Calculated properties

Within TPSS, Si5C3 (No. 115) (under 1.5 GPa pressure) (remark: doubtful) is found to have a mean density of states in a window of roughly ±0.2 eV centred on EF of 0.231 states/eV per atom.
Within r2SCAN, inverse Heusler Fe2CoGe (+2% biaxial strain in (110), no Poisson relaxation) is found to have a mean density of states in a window of roughly ±0.2 eV centred on EF of 0.748 states/eV per atom, a mean Fermi speed of 3.452 10⁵ m/s, a spin polarisation of the electronic states near the Fermi level of -47.24 %, a highest spin moment of any atom of 2.852 μB, a total energy per atom referenced to zero strain of 12.11 meV per atom and a mean in-plane normal stress in the tension-positive convention of 7.711 GPa.
Within r2SCAN, Nb3Ti2Mo2 (R-3m) (on the lattice of Nb3W2Mo2) is found to have a mean density of states in a window of roughly ±0.2 eV centred on EF of 1.087 states/eV per atom.
Within MACE-MPA-0 (machine-learned potential), B6P3AsSb2 (No. 156) is found to have a formation energy per atom of 0.07 eV/atom.
Within LDA, AgCu4AuSn2 (Pmm2) is found to have a mean density of states in a window of roughly ±0.2 eV centred on EF of 0.266 states/eV per atom.
CoGe2 (No. 12) was studied in r2SCAN, where its cell volume per atom equals 14.3 Å³/atom.
ordered Si0.2Ge0.8 (No. 166) was studied in HSE06, where its lattice constant a equals 3.979 Å, its c-axis lattice parameter equals 48.72 Å, its ρ equals 4.751 g/cc, its nearest-neighbor distance averaged over all atoms equals 2.429 Å, its shortest bond length from Si to its first coordination sphere equals 2.408 Å and its longest Si–neighbour distance in the first coordination sphere equals 2.411 Å.
Pb2SnO4 (No. 139) (under 12 GPa pressure) was studied in r2SCAN, where its cell volume per atom equals 14.1 Å³/atom.